Computed values

orthorhombic YScAg2S4 (#35) / hybrid DFT (HSE06) / mean distance from Sc to its 6 nearest neighbours: 2.647 Å
monoclinic ScGaBi2S6 (#6) / hybrid DFT (HSE06) / mean distance from Sc to its 6 nearest neighbours: 2.576 Å / mean distance from Ga to its 6 nearest neighbours: 2.503 Å
LuSc3C2F4 (Cm) / r²SCAN+D3(BJ) / mean distance from Sc to its 6 nearest neighbours: 2.243 Å / mean distance from Lu to its 6 nearest neighbours: 2.306 Å
monoclinic YScNb2O8 (#3) / hybrid DFT (HSE06) / mean distance from Sc to its 6 nearest neighbours: 2.148 Å / mean distance from Y to its 6 nearest neighbours: 2.261 Å
monoclinic ScGa2Zr3N6 (#12) / DFT (r2SCAN) / mean distance from Sc to its 6 nearest neighbours: 2.292 Å / mean distance from Ga to its 6 nearest neighbours: 2.233 Å
orthorhombic CdScInO4 (#74) / DFT (r2SCAN) / mean distance from Sc to its 6 nearest neighbours: 2.129 Å
monoclinic wolframite scandium niobate / hybrid DFT (HSE06) / mean distance from Sc to its 6 nearest neighbours: 2.119 Å
monoclinic ScSb3Ga4O12 (#3) / hybrid DFT (HSE06) / mean distance from Sc to its 6 nearest neighbours: 2.188 Å / mean distance from Sb to its 6 nearest neighbours: 2.319 Å
thortveitite (scandium disilicate) / DFT (PBEsol) / mean distance from Sc to its 6 nearest neighbours: 2.117 Å
monoclinic Y2ScCu3O6 (#12) / hybrid DFT (HSE06) / mean distance from Sc to its 6 nearest neighbours: 2.139 Å / mean distance from Y to its 6 nearest neighbours: 2.271 Å
LaSc4P4As (Imm2) / DFT (r2SCAN) / mean distance from Sc to its 6 nearest neighbours: 2.737 Å